Simulation summary

BSG oxide with a 4:15 B-to-Si atomic ratio (simulation cell Si₃₀B₈O₇₂), reaction Si-O + HCl → Si-Cl + H-O of one molecule with one Si-O bond, at a typical Si–O–Si linkage of 144°, breaking bond 1.61 Å, target Si bonded to 4 O, leaving O to 2 Si
functional: PBE0-D3(BJ) on r2SCAN+rVV10 geometries
remark: not checked against measurements; the glass is a bond-switching model
reactant complex energy with respect to the isolated molecule and the empty glass: -0.40 eV

WSe₂ (tungsten diselenide), recoil event initiated on the tungsten sublattice, 2H polytype (6 Se neighbours), 150-atom box at 0 K on the r2SCAN+rVV10 lattice, knock-on velocity parallel to [-0.32 1 -0.68 -0.47], 16° from head-on at a bonded neighbour, clearing the Se atom 2.4 Å ahead by 0.7 Å, single 29.7 eV knock-on run
functional: r2SCAN molecular dynamics
number of surviving Se vacancies: 0.00
number of surviving W vacancies: 0.00
total number of atoms left in interstitial, off-lattice or antisite positions: 2
number of same-species replacements: 0.00
final PKA displacement: 3.4 Å

polar o-phase (Pca21) ZrO₂ (001) film with 3 layers of metal ions and vacuum on both sides, polar axis [001], positive face: F⁻ added, negative face: O → F, 1 each per 27 Å²
functional: one-shot HSE06 on r2SCAN+rVV10 orbitals and geometries
remark: not checked against measurements; the bare film is only metastable
E(modified film + released H₂O) − E(bare film + consumed HF), per pair of charges added to the faces: -3.775 eV
change in ionization potential relative to the bare film (from the bulk VBM, averaged over both surfaces): 0.01 eV

Si0.5Ge0.5(100)-(2×1), with one H on each dimer atom, etch step (*Ge)SiF3 + HF(g) + H2O(g) → *GeH + H2O(g) + SiF4(g) (HF breaking the last Si-Ge back bond, with H2O as the proton's relay; once the site has reacted with 2 HF), at a site where one Si atom starts bonded to F at 1.58, F at 1.59, F at 1.59, Ge at 2.37 Å, 1.22 nm² cell
functional: r2SCAN+rVV10
remark: one random arrangement of the alloy
bond distance of the new Ge–H bond in the final state: 1.53 Å

unsupported ultrathin film of rutile-phase TiO₂ (P42/mnm) consisting of 6 cation planes parallel to (110), 2×1 surface cell, unpassivated surfaces, 2 Dy_Ti and 1 V_O per 38 Å² supercell, dopants in the central layers of the slab
functional: LDA on r2SCAN+rVV10 geometries
remark: not checked against measurements
solution energy (taking up bixbyite Dy2O3 and giving off rutile TiO2): 0.772 eV per Dy
magnitude of the doping-induced change in the vacuum-level step: 0.70 eV

cubic RuSi (ruthenium monosilicide) (Pm-3m), Ga diffusion by exchange with a vacancy, Si-site substitutional–vacancy pair, vacancy also on the Si site
functional: optB86b-vdW on r2SCAN geometries
remark: the same calculation in r2SCAN missed its lab check; may not be converged with the cell's size
extrinsic diffusion activation energy (fixed vacancy concentration): 1.78 eV

beta-silicon carbide, Mg_Si center, N↑ − N↓ equivalent to 3 μB at q = +1 and 2 μB at q = 0
functional: HISS
remark: the carrier changes its orbital on the way; such barriers missed their lab check, and real ones can be far lower
electron capture barrier from Marcus theory (initial charge state +1): 1.54 eV
classical hole capture barrier at charge 0 from the configuration coordinate diagram: 0.06 eV
nonradiative hole capture barrier in the Marcus approximation, charge state 0 before capture: 0.03 eV

zinc-blende gallium phosphide, Ta_Ga center, N↑ − N↓ equivalent to 1 μB at q = +1 and 2 μB at q = 0
functional: DD-r2SCAN
offset ΔQ of the potential energy curve minima for charge states +1 and 0: 1.13 amu^½ Å
largest atom displacement on changing charge state, +1/0: 0.04 Å

wurtzite GaN (P63mc), Al on Ga's site next to F on N's site, charge +1, spin 1/2, about Cs symmetry, nucleus: F with 1 Al at 1.81 Å, part of the defect, 2.66 Å from the atom with the most spin
functional: r2SCAN on HSE06 geometries
remark: this charge is never the stable one; in a test radical the isotropic part was over 25% off the all-electron value
a_iso(¹⁹F): 1407 MHz
¹⁹F dipolar hyperfine coupling T (A∥ = A_iso + 2T): 92.6 MHz

the reaction HCHO* → CH2* + O* on Mo(110) precovered with 2.3 (EtCp) per nm², 1.75 nm² cell
functional: optB88-vdW//rev-vdW-DF2
remark: not checked against measurements
surface reaction energy ΔE, each adsorbate in its own cell: -1.50 eV

oxygen vacancy with incorporated hydrogen near the interface between amorphous Al₂O₃ and the amorphous SiO₂ beneath it, depth in a-SiO₂ = 0.5 Å, relative to interface 1
functional: DFT-r2SCAN
remark: one site in one model; an unsure charge correction; not checked against measurements
ΔE of the passivation reaction with H₂ molecules as reference, E_F = midgap of a-Al₂O₃ (ΔE < 0 exothermic): -0.77 eV

amorphous In-Ga-Zn-O (In:Ga:Zn = 5:1:6), O atom (bonded to 1 Ga and 2 Zn; 1.74 Å from the defect) at interstitial H (charge -1; as a hydroxyl; nearest metals Zn at 2.5 Å, Zn at 2.6 Å, Ga at 2.6 Å, Zn at 2.7 Å and Zn at 3.0 Å)
functional: DFT-r2SCAN
remark: not checked against measurements; a learned potential made the glass; it may ionize in a larger cell; metals trap two of the electrons, and in HSE06 such forms are almost never as stable as charge +1; includes a lasting rearrangement of the glass; without the cell's charged background, about 0.2 eV higher per unit of positive charge; with the core hole its sign may differ
initial-state ΔBE(O 1s) vs. the O mean in the defect-free film: 0.27 eV
initial-state chemical shift of the O 1s XPS binding energy from the same atom's defect-free value: 0.26 eV